First-principles data

* TlTaS4 (C2/c): r2SCAN+rVV10 hole effective mass at 3° from the normal to the ab plane 0.91 m_e, mh at 3° to [100] 1.1 m_e, hole effective mass along the b axis 1.8 m_e
* TlFeO2Br2 (No. 25): r2SCAN+U+rVV10 hole effective mass along the b axis 1.1 m_e, m*h,a 1.8 m_e, mh* along c 6.9 m_e
* hexagonal rubidium hexafluoromanganate(IV): r2SCAN+U mh* (ab plane) 38 m_e
* HgNi2TeO6 (No. 146): r2SCAN+U mh* (ab plane) 2.3 m_e, mh* along c 5.7 m_e
* C10H22I2N10NiS2 (No. 2): r2SCAN+rVV10 m* of holes at 14° from the normal to (100) 15 m_e, effective hole mass 21° away from the [1−1−1] direction 47 m_e
* SrTiSi3O9 (No. 188): r2SCAN mh* (ab plane) 7.3 m_e, mh* along c 1.2 m_e
* ADP (ammonium dihydrogen phosphate) (No. 122): r2SCAN mh* (ab plane) 9.4 m_e, mh* along c 23 m_e
* Rb3HTe2O8 (C2/m): r2SCAN hole effective mass along the b axis 9.7 m_e, hole effective mass at 13° from the c axis 10 m_e, m* of holes at 13° from the normal to (100) 30 m_e
* In3CrO6 (No. 14): r2SCAN+U hole effective mass at 4° from the c axis 3.7 m_e, hole effective mass along the b axis 3.7 m_e, m* of holes at 4° from the normal to (100) 18 m_e
* CsNaHg2F8 (No. 2): r2SCAN hole effective mass along [110] 7.2 m_e
* CuReF6 (No. 2): r2SCAN effective hole mass at 10 degrees from the direction perpendicular to the a–c plane 6.4 m_e, mh at 2° to [100] 9.7 m_e, hole effective mass at 10° from the c axis 23 m_e
* rubidium molybdenyl iodate (No. 33): r2SCAN m*h,a 3.0 m_e, mh* along c 5.0 m_e, hole effective mass along the b axis 8.2 m_e